Computed values

MACE-MPA-0 (machine-learned potential) gives a neutral Pt vacancy (V_Pt) (site 3 of 4) in Ca₂Pt₇GaP₃ (#119) (26-atom supercell, elemental reference states) a formation enthalpy of 1.1 eV. DFT (PBEsol) gives a 2D sheet of ordered In₀.₇₅Ga₀.₂₅Te (remark: doubtful) an electron affinity χ of 4.0 eV. BLYP gives NbRuNiAl (#216) a DOS near E_F (about ±0.2 eV) of 1.006 states/eV per atom and a mean magnitude of the group velocity on the Fermi surface of 2.801 10⁵ m/s. DFT (PBEsol) gives CoNiAuCuN (#47) a magnetic moment of 0.2 μB/atom. r2SCAN meta-GGA gives Al₄GaSb₃Se₃ (#25) a calculated density of 4.163 g/cm3, a mean distance to the closest neighbouring atom of 2.469 Å, a cell parameter a of 4.163 Å, a cell parameter along the b axis of 12.44 Å, a unit cell dimension c of 6.007 Å and a mean bond length at the Al site for 4-fold coordination of 2.546 Å. revTPSS gives a vanadium dopant on a Ti site (site 2 of 2) in TiSiC₂ (#160) (sublattice concentration 1/8) (remark: doubtful) a net spin magnetisation per cell of 0.263 μ_B and a highest spin moment of any atom of 0.039 μ_B. DFT (PBEsol) predicts that the (001) Mo₂PtPd₆ surface (#12) (t_film = 11.6 Å) has a DOS near E_F (about ±0.2 eV) of 1.193 states/eV per atom. HSE06 hybrid DFT predicts that a neutral Cu vacancy (V_Cu) (4-fold site) in Ca₂Cu₃ZnGe₄ (#115) (30-atom supercell, elemental reference states) (remark: doubtful: it includes the strain energy of another functional's geometry) has a formation enthalpy of 1.3 eV. HSE06 hybrid DFT predicts that a neutral Sb vacancy (V_Sb) (site 1 of 2) in Zr₃Pd₄Sb₄ (#121) (33-atom supercell, elemental reference states) (remark: doubtful: it includes the strain energy of another functional's geometry) has a formation enthalpy of 4.8 eV. rev-vdW-DF2 predicts that the (110) surface of Nb2MoZn (P4/mmm) (11.5 Å film) has a DOS near E_F (about ±0.2 eV) of 0.771 states/eV per atom. OFR2 gives an Au dopant on an Ag site (Au_Ag) in SrAg₂Al₃ (#191) (sublattice concentration 1/12) a DOS near E_F (about ±0.4 eV) of 0.283 states/eV per atom. HSE06 hybrid DFT gives Sn3Te2S2 (C2/m) a theoretical band gap E_g of 0.0 eV. r2SCAN meta-GGA gives a Pb dopant on a Tl site (Pb_Tl) in Na₂AgTlCl₆ (#146) (sublattice concentration 1/4) (remark: doubtful: the moment doesn't fit the electron count, so bands are partly filled on this k-mesh) a net spin magnetisation per cell of 0.750 μ_B and a highest spin moment of any atom of 0.078 μ_B. rev-vdW-DF2 gives a neutral Ti vacancy (V_Ti) (next to 4 S and 2 Se) in a sheet of Hf₃Ti₂S₄Se₆ (30-atom supercell, elemental reference states) (remark: doubtful: it includes the strain energy of another functional's geometry) a formation enthalpy of 5.5 eV. DFT (PBEsol) gives BaHfP₂O₈ (#12) an enthalpy of formation of -3.0 eV/atom. TM gives the (100) SrPt₂GaAl surface (#119) (t_film = 6.3 Å) (remark: doubtful: it includes the strain energy of another functional's geometry) a specific surface energy of 1.3 J m-2. HSE06 hybrid DFT gives chalcopyrite AgGaSe2 (I-42d) a theoretical maximum gap around the Fermi energy of 1.406 eV and a theoretical occupied-unoccupied gap of 1.406 eV. Experimentally, it has a band gap of 1.83 eV (direct). HSE06 hybrid DFT gives BeHg3S4 (I-42m) a V/N of 22 Å^3/atom. OFR2 gives MgHf4InN2 (P-6m2) a DOS near E_F (about ±0.2 eV) of 0.417 states/eV per atom. r2SCAN meta-GGA gives the (100) CaTl₂Br₄ surface (#12) (t_film = 6.1 Å) a specific surface energy of 0.1 J m-2. mBEEF predicts that the (101̄0) Y₃FeAl₃Sn₂ surface (#189) (t_film = 6.2 Å) has a DOS near E_F (about ±0.2 eV) of 0.786 states/eV per atom. DFT (PBEsol) predicts that YZr₄N₄ (#87) (remark: without LO-TO splitting) has an ω_max(Γ) of 529 cm-1. MACE-MPA-0 (machine-learned potential) gives Zr3PtCu2Al3 (P-62m) a Hill-averaged shear modulus G_H of 54.58 GPa, a polycrystalline Young's modulus (Hill) of 141.3 GPa, a stiffness matrix element C11 of 172.7 GPa, a stiffness matrix element C12 of 69.44 GPa, a stiffness matrix element C13 of 95.72 GPa and a stiffness matrix element C33 of 169.1 GPa. r2SCAN meta-GGA predicts that the (100) Zr₂TiGa₂ surface (#127) (t_film = 3.5 Å) has a mean distance to the closest neighbouring atom of 2.773 Å, a film thickness measured between the outermost atomic centers of 2.170 Å and a minimum atomic pair distance r_min of 2.741 Å. OFR2 gives a neutral Mg vacancy (V_Mg) in MgYAgCu (#216) (supercell of 32 atoms) a DOS near E_F (about ±0.4 eV) of 0.654 states/eV per atom. MACE-MPA-0 (machine-learned potential) gives the (100) YSc₂N₃ surface (#129) (t_film = 8.2 Å) a specific surface energy of 2.2 J m-2. HSE06 hybrid DFT gives neutral Ge on the In site (Ge_In) (site 1 of 3) in Ba₂In₄GeSn₃ (#115) (supercell of 30 atoms) a DOS near E_F (about ±0.4 eV) of 0.316 states/eV per atom. HSE03 gives the (110) Zr₃ZnO surface (#63) (t_film = 12.9 Å) a workfunction of 3.4 eV. DFT (PBEsol) gives V2Ru5Ir (Amm2) a DOS near E_F (about ±0.4 eV) of 1.123 states/eV per atom. r2SCAN meta-GGA predicts that neutral Sn on the Ti site (Sn_Ti) in Ba₂SnTiO₆ (#225) (supercell of 40 atoms) has a theoretical maximum gap around the Fermi energy of 3.107 eV and a theoretical occupied-unoccupied gap of 3.107 eV. r2SCAN meta-GGA predicts that a neutral Mn vacancy (V_Mn) (next to 7 Co and 1 Ni) in Mn₆Co₅Ni (#71) (24-atom supercell, elemental reference states) has a formation enthalpy of 3.2 eV. vdW-DF2 predicts that neutral Co on the Ti site (Co_Ti) (site 2 of 2) in Ti₂Co₂Ni₂GaAl (#115) (supercell of 32 atoms) has a DOS near E_F (about ±0.4 eV) of 0.909 states/eV per atom, a spin polarization near E_F of -11.24 %, a net spin magnetisation per cell of 3.761 μ_B and a highest spin moment of any atom of 0.981 μ_B.